| Formula | Symmetry | Theory | L* | a* | Yellowness (b*) | Metric chroma C*ab |
|---|---|---|---|---|---|---|
| Al2 Pr5 Ru3 | I213 | r²SCAN | 80 | -1 | 0.00 | 1 |
| Al5 Au3 Ba2 | Ibam | r²SCAN | 80 | 2 | 9 | 9 |